Simulation summary

Nb₇Pt (R-3m) by PBEsol -> elastic constant C33 300.1 GPa, elastic constant C44 75.15 GPa, Poisson's ratio (Hill average) 0.339, longitudinal speed of sound in a polycrystal 5.389 km/s, transverse speed of sound in a polycrystal 2.661 km/s, elastic Debye temperature 345.1 K
W4CoAl3 (Cm), on the lattice of Ti4CoAl3 by PBEsol -> magnetic moment 0.1 μB/atom
InGa₃PSb₃ (Amm2) by PET-MAD-S 1.6 (machine-learned potential) (remark: without LO-TO splitting) -> highest zone-center phonon 308 cm-1
ZrPdCuIn (F-43m) by PBEsol -> volume 17 Å³/atom
AlBNP (P3m1) by r²SCAN -> volume 11 Å³/atom
Ga₆Al₂Se₅S₃ (P3m1) by vdW-DF-C09 -> calculated band gap 1.1 eV
Cd2ZnS3 (Cc) by Stillinger-Weber (force field) -> shear modulus (Hill average) 35.40 GPa, Young's modulus (Hill average) 90.08 GPa, Poisson's ratio (Hill average) 0.272, longitudinal speed of sound in a polycrystal 4.937 km/s, transverse speed of sound in a polycrystal 2.762 km/s, elastic Debye temperature 321.7 K
Rb₃KCu₂As₂ (Pm) by PET-MAD-S 1.6+D3(BJ) (machine-learned potential) -> lowest optical phonon at the zone centre (negative if imaginary) 55.43 cm⁻¹
RbSbTe2 (R3m) by rMGGAC -> hole mass (harmonic mean over directions) 0.933 m_e
SrPtCu4 (P-6m2) by LDA -> density of states within about 0.2 eV of the Fermi level 0.296 states/eV per atom
Al2MoO6 (P-31m) by PBEsol -> lowest optical phonon at the zone centre (negative if imaginary) 255.8 cm⁻¹
TaPt₆Sn (P4/mmm) by PET-OMat-S (machine-learned potential) -> lowest optical phonon at the zone centre (negative if imaginary) 53.85 cm⁻¹
VS₂ (P-6m2), on the lattice of MoS2 by HSE06+D3(BJ) (remark: doubtful) -> calculated band gap 0.8 eV
YPt₄Ag (F-43m), on the lattice of CaPt4Ag by PBEsol -> mean distance to the nearest neighbour 2.792 Å, mean distance from the Y site to its 16 nearest neighbours 3.138 Å
HfTeHI (R3m), +2.25% shear strain between [1-100] and [0001] by r2SCAN+D3(BJ) -> calculated smallest direct gap 2.244 eV
Fe₂Pd₃Ni₃ (Pm), -1.5% biaxial strain in the (001) plane by PBEsol -> volume 12 Å³/atom
PuS (P6₃/mmc), started as NiAs type by SevenNet-0 (machine-learned potential) (remark: doubtful: it relaxed to a cell whose proportions differ from the given one's by over 8%; without LO-TO splitting) -> highest zone-center phonon 250 cm-1
PbCdSnTe₃ (P3m1) by PBEsol -> lowest optical phonon at the zone centre (negative if imaginary) 51.72 cm⁻¹
PbBPO5 (P3221) by PBEsol -> onset of strong absorption (10 per μm) 4.869 eV, reflectance at 589 nm 11.19 %, refractive index at 589 nm 2.005, extinction coefficient at 589 nm 0.000, refractive index at 193 nm 2.591, extinction coefficient at 193 nm 0.926
Mg3HgZn2S6 (Cm) by PET-OMAD-S (machine-learned potential) -> volume 22 Å³/atom
MgHf₂Ni₉ (P4/mmm), +0.8% biaxial strain in the (001) plane by PET-OMat-S (machine-learned potential) -> energy relative to the unstrained cell 1.034 meV/atom, mean in-plane stress, positive in tension 1.625 GPa
Zr₄Co₃NiSi₄ (I-42m), +1.5% biaxial strain in the (001) plane by PBEsol -> strain normal to the (001) plane -1.150 %
NaCaP (F-43m) by LDA -> electron effective mass 0.69 m_e
TaTiPt₂ (P4/mmm) by TM -> volume 16 Å³/atom